Computed values

Within DFT (LDA), CoFe(110) (Pm-3m) (5.9 Å thin film) is found to have a magnetic moment of 2.18 Bohr magnetons per atom. A neutral Ge vacancy in Y2NiGe3 (P6/mmm) (24-atom cell, from the pure elements) was studied in DFT (LDA) (remark: doubtful: it includes the strain energy of another functional's geometry), where its formation enthalpy equals 2.34 eV. Within r2SCAN-L, Cr2Pd3Pt3 (Fmmm) is found to have an average DOS within approximately ±0.4 eV of the Fermi level of 1.152 states/eV per atom, a spin polarization near the Fermi level of 46.59 % and a maximum spin magnetic moment on a single atom of 2.915 Bohr magnetons. Sc3NiZn2 (P4/mmm) was studied in hybrid DFT (HSE06) (remark: doubtful: it includes the strain energy of another functional's geometry), where its formation energy per atom equals -0.43 eV per atom. Within DFT (LDA), a (100) slab of CsSbF4 (cesium tetrafluoroantimonate) (C2) (11.3 Å thin film) is found to have an IP of 6.85 eV. Within HSE06+D3(BJ), a neutral I vacancy (V(I)) in CaI2 (calcium diiodide) (R-3m) (36-atom supercell, I-rich conditions) (remark: doubtful: it includes the strain energy of another functional's geometry) is found to have a formation enthalpy of 4.39 eV. A neutral Cu vacancy (V(Cu)) in Zr4CuC2N (R-3m) (calculated in a cell of 32 atoms) was studied in hybrid DFT (HSE06), where its average DOS within approximately ±0.4 eV of the Fermi level equals 0.412 states/eV per atom. Within DFT (PBEsol), TiTa2Ge6(001) (C222) (20.2 Å thin film) is found to have an average DOS within approximately ±0.2 eV of the Fermi level of 0.581 states/eV per atom. Within rev-vdW-DF2, WMoO6 (Pm) is found to have a mean atomic volume of 12.7 A^3/atom. A neutral U vacancy (V(U)) in B2 uranium monoarsenide (32-atom supercell, As-rich conditions) was studied in DFT (PBEsol), where its formation enthalpy equals -0.44 eV. Within DFT (r2SCAN), Co substituting for Pd (Co(Pd)) in TiPdTe4 (P-3m1) (1/4 substitution) (remark: doubtful: it includes the strain energy of another functional's geometry) is found to have an energy of substitution of 0.20 eV. A neutral Cu vacancy (V(Cu)) in Ni3Cu (Cmmm) (32-atom supercell, Ni-rich conditions) was studied in SevenNet-l3i5 (machine-learned potential), where its formation enthalpy equals 1.28 eV. Within hybrid DFT (HSE06), Ti2V2C3(001) (C2/m) (14.8 Å thin film) (remark: doubtful: the cells may be in different spin or electronic states, so their differences needn't come from the stated change) is found to have an average DOS within approximately ±0.2 eV of the Fermi level of 0.252 states/eV per atom. Within DFT (r2SCAN), Ge substituting for P (next to 3 B) in Al2B3P4As (R3m) (1 in 16) is found to have a cell length a of 3.485 Å, a c of 44.23 Å, a ⟨d_NN⟩ (dopant site, 3-fold coordination) of 2.146 Å and a ΔV_atom/V_atom of 0.119 %. Within DFT (r2SCAN), BeCd2O3(110) (Cmc21) (15.0 Å thin film) is found to have a specific surface energy of 1.92 J m-2. Within PET-MAD-S 1.6 (machine-learned potential), CaMg2Cu2(100) (I4/mmm) (6.2 Å thin film) is found to have a specific surface energy of 0.93 J m-2.